Computed values

compound, theory, remark, nearest O neighbor distance at the minimum-energy binding site [Å], elevation above the unadsorbed surface's outermost atom at the energetically lowest site [Å], Bader charge in the most favourable adsorption site [e], size of the adatom's Hirshfeld spin moment at its lowest-energy binding site [Bohr magnetons]
"a single Pd adatom on TiN(111), with a full layer of O in the places of the next N", r2SCAN+rVV10, an idealized termination, 2.34, 1.52, 0.39, 0.00
single gold adatom on a bare MgO(100) surface, r2SCAN+rVV10, -, 2.20, 2.18, -0.31, 0.72
"Ru (isolated adatom) on HfO2 (monoclinic, bare (-111) face)", r2SCAN+rVV10, "the adatom is metastable, as it's lower once it enters or rearranges the surface", 2.02, 0.32, 0.23, 1.69